Calculated properties

We ran r2SCAN, for the best-conducting or the mean polarisation on ScMg3Pt4 in Im-3m, No. 229 (remark: above a zero of ε1 at 3.77 eV that is too damped to count) and found that its energy of the first plasmon for the polarisation of highest conductivity or averaged over polarisations is 13.91 eV.
When Ho2CF2 in P-3m1, No. 164 is calculated with Boltzmann equation in r2SCAN, the Wigner coherence term as a fraction of the total lattice thermal conductivity at 300 K (r2SCAN, Boltzmann transport) is 4 %, the orientationally averaged κ_lat at 300 K from r2SCAN is 6.7 W m⁻¹ K⁻¹, the ratio of κ_L in the most conductive direction to that in the least conductive at 300 K (Boltzmann transport, r²SCAN) is 1.61, the lowest principal lattice thermal conductivity at 300 K from the phonon Boltzmann equation with r2SCAN force constants is 4.77 W m⁻¹ K⁻¹ and the mean phonon Γ/ω (r2SCAN, 300 K) is 2.6 %.
When Cs2SiB4O9 in C2, No. 5 (gap: G0W0) is calculated with the Bethe-Salpeter equation (on r2SCAN's bands, from G0W0's gap), the theoretical lowest dipole-allowed excitonic transition energy (using the G_0W_0 gap) is 7.78 eV.
We ran r2SCAN, Reuss's bound at 300 K on zinc thioaluminate (ZnAl2S4) in I-42m, No. 121 and found that its bulk modulus in the Reuss approximation at T = 300 K from the r2SCAN meta-GGA is 51 GPa.
We ran the Bethe-Salpeter equation (on r2SCAN's bands) on CeNCl in P4/nmm, No. 129 and found that its E_b^BSE (lowest singlet exciton) is 0.451 eV, its energy offset ΔE of the lowest optically bright exciton from the lowest singlet state is 0.000 meV, its total oscillator strength per unit volume of the lowest-energy bright exciton is 0.63 per nm³, its f_osc (first bright exciton, optimal polarization) is 0.9 per nm³ and its E(S_1) − E(T_1) is 147.9 meV.
We ran r²SCAN on Li3IrPd2 in P-6m2 and found that its plasma energy ħω_p (r2SCAN) is 6.36 eV, its phonon-limited resistivity at 77 K from the Ziman formula (r2SCAN) is 1.06 micro-ohm cm, its r2SCAN Drude scattering time τ at 300 K is 20.8 fs, its ratio of the resistivity along the least conductive direction to that along the most conductive is 35.94 and its intrinsic (phonon-limited) resistivity along the easy transport direction at 300 K is 3.94 micro-ohm cm.
We ran r2SCAN+D4 on LiAuI4 in P21/c and found that its m*_DOS,e is 1.17 mₑ, its smallest splitting between the lowest and next conduction bands near the conduction band minimum is 0.54 eV, its electron effective mass in the lightest direction is 0.49 mₑ, its m*_e along the heaviest axis is 3.05 mₑ, its splitting between the lowest and next conduction bands at the conduction band minimum is 0.74 eV and its hole density-of-states effective mass is 4.37 mₑ.
We ran r²SCAN on K3Au5Cd2 in Cmmm, No. 65 and found that its hyperbolic window width ΔE is 0.00 eV, its chroma C* is 6, its perceptual lightness L* is 72, its a* is -5, its b* is -4 and its lowest plasma energy E_p over electric-field directions is 3.08 eV.
We ran HSE06, of the electrons alone, at long wavelengths on lithium antimonide (Li3Sb) in Fm-3m, No. 225 and found that its birefringence Δn is 0.000 and its index of refraction is 2.980.
We ran r2SCAN+rVV10 on Au2HgSn3 in P63/mcm, No. 193 and found that its E_f is -0.03 eV/atom.
We ran GGA-PBEsol on Na3Sm2(BO3)3 in Ima2 and found that its E_f is -2.69 eV/atom.
Experiment gives ZnTe (F-43m) a cohesive energy of 106.3 kcal/mol. Experiment gives ZnTe (zincblende, F-43m) a density of 5.72 g/cm³ (300 K). We ran r2SCAN+rVV10 on hexagonal zinc telluride in P63mc, No. 186 and found that its calculated density is 5.70 g/cc, its E_hull (compound itself excluded from the hull) is 6 meV/atom and its cohesive energy of the solid is 2.62 eV/atom.